r²SCAN+rVV10 with HSE06 band edges gives tetragonal Ga2AsP(100) [zincblende (110)] contacted by cubic BaMoO3(110) (remark: this method failed a lab check: a barrier's change between two metals on one substrate) an electron barrier of 1.11 eV and a hole barrier of 0.652 eV.

r²SCAN+rVV10 with HSE06 band edges predicts that Pb(111) on top of In2O3(110) (bixbyite structure) has an electron barrier of -0.232 eV.

r²SCAN+rVV10 with HSE06 band edges predicts that trigonal SrSb2O6(11-20) contacted by cubic ZrRh3(111) (remark: this method failed a lab check: a barrier's change between two metals on one substrate) has an electron barrier of 0.732 eV and a hole barrier of 4.12 eV.

r²SCAN+rVV10 with HSE06 band edges predicts that trigonal CdAs2O6(10-12) contacted by fcc Al(111) (remark: this method failed a lab check: a barrier's change between two metals on one substrate) has an electron barrier of 0.00190 eV and a hole barrier of 4.22 eV.

r²SCAN+rVV10 with HSE06 band edges predicts that P42/mnm MoO2(100) on Pnma BaCO3(001) (remark: this method failed a lab check: a barrier's change between two metals on one substrate) has an electron barrier of 5.24 eV and a hole barrier of 1.03 eV.

r²SCAN+rVV10 with HSE06 band edges gives hexagonal MoTe2(0001) contacted by hexagonal V2AlC(0001) (remark: this method failed a lab check: a barrier's change between two metals on one substrate) an electron barrier of 0.398 eV and a hole barrier of 0.811 eV.

r²SCAN with HSE06 band edges predicts that an Y/CdTe(001) stack (remark: this method failed a lab check: a barrier's change between two contacts on one III–V crystal; this method failed a lab check: a barrier's change between two nitrides or other such compounds on Si or Ge) has an electron barrier of -0.130 eV and a hole barrier of 1.37 eV.

r²SCAN+rVV10 with HSE06 band edges gives Fm-3m Ag(100) on P-3m1 BaMg2Sb2(10-11), fit 3 (remark: this method failed a lab check: a barrier's change between two metals on one substrate) an electron barrier of 0.402 eV and a hole barrier of 0.764 eV.

r²SCAN+rVV10 with HSE06 band edges predicts that rhombohedral SrCN2(01-12) contacted by trigonal HfTe2(0001) (remark: this method failed a lab check: a barrier's change between two metals on one substrate) has an electron barrier of 3.77 eV and a hole barrier of 0.641 eV.

r²SCAN+rVV10 with HSE06 band edges predicts that triclinic HfZrO4(101) [baddeleyite (-101)] contacted by orthorhombic Cu3Sn(001) (remark: this method failed a lab check: a barrier's change between two metals on one substrate) has an electron barrier of 1.93 eV and a hole barrier of 3.44 eV.

r²SCAN+rVV10 with HSE06 band edges gives cubic Cu3VS4(110) contacted by Heusler Co2FeSi(110) (remark: this method failed a lab check: a barrier's change between two metals on one substrate) an electron barrier of 0.814 eV and a hole barrier of 1.19 eV.

r²SCAN+rVV10 with HSE06 band edges gives InSe(0001) (P63/mmc) contacted by fcc Cu(111) (remark: this method failed a lab check: a barrier's change between two metals on one substrate) an electron barrier of -0.123 eV and a hole barrier of 1.25 eV.

r²SCAN+rVV10 with HSE06 band edges gives trigonal La2O3(0001) contacted by fcc Cu(111) (remark: this method failed a lab check: a barrier's change between two metals on one substrate) an electron barrier of 1.90 eV and a hole barrier of 3.38 eV.

r²SCAN+rVV10 with HSE06 band edges predicts that α-Ge3N4(10-10) contacted by hexagonal TaB2(10-11) (remark: this method failed a lab check: a barrier's change between two metals on one substrate) has an electron barrier of 1.71 eV and a hole barrier of 2.11 eV.

r²SCAN+rVV10 with HSE06 band edges gives Fm-3m Al(100) on P4/nmm LaCuOS(001) (remark: this method failed a lab check: a barrier's change between two metals on one substrate) an electron barrier of 1.85 eV and a hole barrier of 1.01 eV.

r²SCAN+rVV10 with HSE06 band edges predicts that orthorhombic BaH2(100) contacted by fcc Al(110) (remark: this method failed a lab check: a barrier's change between two metals on one substrate) has an electron barrier of 1.02 eV and a hole barrier of 2.86 eV.

r²SCAN+rVV10 with HSE06 band edges gives Pb(111) on top of Al-terminated LiAlO2(101) (γ-LiAlO2 type) an electron barrier of 2.79 eV.

r²SCAN+rVV10 with HSE06 band edges gives 1L-SnS/Au(111) (remark: this method failed a lab check: a barrier's change between two contacts, against spectra) an electron barrier of 1.17 eV and a hole barrier of 0.966 eV.

r²SCAN+rVV10 with HSE06 band edges predicts that TiN(001) on top of AlF3(10−10) (rhombohedral trifluoride type) has an electron barrier of 2.43 eV.

r²SCAN+rVV10 with HSE06 band edges gives tetragonal ZrO2(100) contacted by orthorhombic RuB2(100) (remark: this method failed a lab check: a barrier's change between two metals on one substrate) an electron barrier of 1.27 eV and a hole barrier of 4.43 eV.

r²SCAN+rVV10 with HSE06 band edges predicts that hexagonal BN(0001) contacted by hexagonal Ta2AlC(0001) (remark: this method failed a lab check: a barrier's change between two metals on one substrate) has an electron barrier of 2.48 eV and a hole barrier of 3.03 eV.

r²SCAN+rVV10 with HSE06 band edges predicts that Fm-3m Al(100) on P42/mnm ZnSb2O6(100) (remark: this method failed a lab check: a barrier's change between two metals on one substrate) has an electron barrier of -0.678 eV and a hole barrier of 3.49 eV.

r²SCAN+rVV10 with HSE06 band edges predicts that rhombohedral KYS2(10-14) contacted by hexagonal WC(10-10), fit 2 (remark: this method failed a lab check: a barrier's change between two metals on one substrate) has an electron barrier of 1.45 eV and a hole barrier of 1.80 eV.

r²SCAN with HSE06 band edges predicts that an Er3Si5/Si(001) stack (remark: 4f levels left out) has an electron barrier of 0.176 eV and a hole barrier of 0.943 eV.

r²SCAN+rVV10 with HSE06 band edges predicts that cubic BaZrO3(100) contacted by bcc Nb(110) (remark: this method failed a lab check: a barrier's change between two metals on one substrate) has an electron barrier of 0.809 eV and a hole barrier of 3.87 eV.

r²SCAN+rVV10 with HSE06 band edges predicts that Fm-3m TiN(100) on P42/nmc HfO2(100) (remark: this method failed a lab check: a barrier's change between two metals on one substrate) has an electron barrier of 1.90 eV and a hole barrier of 4.40 eV. Experiment gives TiN on HfO2 (monoclinic) a Schottky barrier for electrons of 2 eV (film, XPS and XAS) and a Schottky barrier for holes of 3.7 eV (film, insulator valence band maximum below TiN Fermi level, synchrotron valence band photoemission).

r²SCAN+rVV10 with HSE06 band edges predicts that cubic InP(110) contacted by MAX-phase Zr2InN(0001) (remark: this method failed a lab check: a barrier's change between two metals on one substrate) has an electron barrier of 0.0444 eV and a hole barrier of 1.34 eV.

r²SCAN+rVV10 with HSE06 band edges predicts that cubic Rb2TeCl6(110) contacted by fcc Au(110) (remark: this method failed a lab check: a barrier's change between two metals on one substrate) has an electron barrier of 0.543 eV and a hole barrier of 2.53 eV.

r²SCAN+rVV10 with HSE06 band edges predicts that 1L-MoS2/Au(110) (remark: this method failed a lab check: a barrier's change between two contacts, against spectra) has an electron barrier of 0.480 eV and a hole barrier of 1.60 eV.

r²SCAN with HSE06 band edges gives a Cd/ZnSe(110) stack (remark: this method failed a lab check: a barrier's change between two contacts on one III–V crystal; this method failed a lab check: a barrier's change between two nitrides or other such compounds on Si or Ge) an electron barrier of 1.01 eV and a hole barrier of 1.28 eV.

r²SCAN+rVV10 with HSE06 band edges predicts that rhombohedral RbYS2(10-14) contacted by monoclinic CuAl(11-2) (remark: this method failed a lab check: a barrier's change between two metals on one substrate) has an electron barrier of 0.771 eV and a hole barrier of 2.45 eV.

r²SCAN+rVV10 with HSE06 band edges gives rhombohedral Ga2O3(0001) contacted by hexagonal Ta4AlC3(0001) (remark: this method failed a lab check: a barrier's change between two metals on one substrate) an electron barrier of 0.203 eV and a hole barrier of 4.43 eV.